Calculations on the cubic indium phosphide (111)B/rhombohedral bismuth selenide (0001) interface with r2SCAN+rVV10 yield a W$_{sep}$ of 0.382 J m-2, a shortest interfacial contact distance of 3.09 Å and an interface dipole potential of 0.0575 eV.

With r2SCAN+rVV10, we obtain for the rhombohedral PdCoO$_{2}$ (01$\bar{1}$2)/cubic scandium monosulfide (100) interface a W$_{sep}$ of 2.16 J m-2, a shortest interfacial contact distance of 1.96 Å and a contact potential across the interface of 2.25 eV.